Computed values

Ta2O4IBr (Amm2, no. 38) by r2SCAN+rVV10 → min. optical phonon freq. 44 1/cm, highest phonon frequency at Γ with the non-analytical term correction 839 1/cm, total width Δω of the hyperbolic spectral ranges 532 1/cm
VO2(OH) (Cc) by r2SCAN+rVV10 → min. optical phonon freq. 68 1/cm, highest phonon frequency at Γ with the non-analytical term correction 3394 1/cm
WO2(SO4) (Pc, no. 7) by r2SCAN+D4 → min. optical phonon freq. 50 1/cm, highest phonon frequency at Γ with the non-analytical term correction 1462 1/cm, total width Δω of the hyperbolic spectral ranges 551 1/cm, lowest IR-active phonon frequency 50 1/cm
Ba3AsN (P63/mmc, no. 194) by r2SCAN+rVV10 → min. optical phonon freq. -20 1/cm, highest phonon frequency at Γ with the non-analytical term correction 473 1/cm
Rb2ZrBr2Cl4 (I4/m, no. 87) by r2SCAN+rVV10 → min. optical phonon freq. 32 1/cm, highest phonon frequency at Γ with the non-analytical term correction 351 1/cm
PbClF (lead chlorofluoride) (P31m, no. 157) by r2SCAN+rVV10 → min. optical phonon freq. 53 1/cm, maximum phonon frequency ω_max 323 1/cm
Li4UO5 (I4/m, no. 87) by r2SCAN+rVV10 → min. optical phonon freq. 189 1/cm, highest phonon frequency at Γ with the non-analytical term correction 773 1/cm, total width Δω of the hyperbolic spectral ranges 346 1/cm, lowest IR-active phonon frequency 189 1/cm
TiO(SO4) (titanyl sulfate) (Cc, no. 9) by r2SCAN+D4 → min. optical phonon freq. 85 1/cm, highest phonon frequency at Γ with the non-analytical term correction 1293 1/cm, total width Δω of the hyperbolic spectral ranges 653 1/cm, lowest IR-active phonon frequency 240 1/cm
LiAl(CN2)2 (Pbcn, no. 60) by r2SCAN+D4 → min. optical phonon freq. 73 1/cm, highest phonon frequency at Γ with the non-analytical term correction 2327 1/cm, total width Δω of the hyperbolic spectral ranges 570 1/cm, lowest IR-active phonon frequency 253 1/cm
NaAlBrCl3 (Cm, no. 8) by r2SCAN+rVV10 → min. optical phonon freq. 62 1/cm, highest phonon frequency at Γ with the non-analytical term correction 521 1/cm, frequency ω for in-phase motion of sodium and its periodic copies 95 1/cm
Cs2TeO3 (P321) by r2SCAN+rVV10 → min. optical phonon freq. 48 1/cm, highest phonon frequency at Γ with the non-analytical term correction 768 1/cm, total width Δω of the hyperbolic spectral ranges 124 1/cm
KLuS2 (potassium lutetium sulfide) (R-3m, no. 166) by r2SCAN+rVV10 → min. optical phonon freq. 105 1/cm, maximum phonon frequency ω_max 308 1/cm